monoclinic WP₂, Sn replacing W, 1 in every 12 substituted by HSE03 → density of states within about 0.4 eV of the Fermi level 0.288 states/eV per atom
shcherbinaite (V₂O₅), Re replacing vanadium, 1 in every 8 substituted by HSE06 (remark: doubtful) → computed widest gap near the Fermi level 1.587 eV; vs measured: undoped V2O5 (Pmmn): band gap = 2.23 eV
Y3Pt2Zn9 (C2/m), neutral Zn vacancy (9-fold site), 28-atom cell by HSE06 → density of states within about 0.4 eV of the Fermi level 0.415 states/eV per atom
BeZn₂STe₂ (P6₃mc), (10-10)-oriented surface, 10.4-Å-thick slab by r2SCAN → electron affinity 3.46 eV
LaAs₂ (P2₁/c), (0 0 1)-oriented surface, 10.2-Å-thick slab by HSE06 → surface energy 0.99 J/m²
In₂AlN₂P (C2) by PBEsol (remark: doubtful: it relaxed to a cell whose proportions differ from the given one's by over 8%) → volume 16.6 Å³ per atom
V₁₅Pt (Pm-3m) by r²SCAN+SOC → density of states within about 0.4 eV of the Fermi level 1.313 states/eV per atom
TaAu₅ (P-62m), (10-10)-oriented surface, 12.8-Å-thick slab by r²SCAN+SOC → work function 5.22 eV
Nb₃Mo₃AgAl (R3), neutral Nb-on-Mo antisite defect, supercell of 32 atoms by r²SCAN+SOC → density of states within about 0.4 eV of the Fermi level 1.022 states/eV per atom
Fr₂WOCl₅ (I4mm), (1 0 0)-oriented surface, 14.3-Å-thick slab by HSE06 → computed band gap 0.00 eV
C14 NbCo₂ (P6₃/mmc), Ni replacing Co (site 1 of 2), 1 in every 24 substituted by r2SCAN → substitution energy -0.18 eV
VPd (P4/nmm), (100) surface, 9.2 Å film by r2SCAN (remark: doubtful: the cells may be in different spin or electronic states, so their differences needn't come from the stated change) → work function 4.12 eV
V2Co2Zn (P4/mbm) by MACE-MPA-0 (machine-learned potential) → volume 12.3 Å³ per atom
Mg6AlO8 (Fm-3m), neutral O vacancy (6-fold site), 60-atom cell by PBEsol → density of states within about 0.4 eV of the Fermi level 0.521 states/eV per atom
RhCo (C2/m), (0 0 1)-oriented surface, 8.6-Å-thick slab by PBEsol → mean distance to the nearest neighbour 2.492 Å, distance between the film's outermost nuclei 7.338 Å, shortest distance between two atoms 2.456 Å
RuSeTe (P213), (001) surface, 12.3 Å film by MS0 (remark: doubtful: it includes the strain energy of another functional's geometry) → surface energy 0.98 J/m²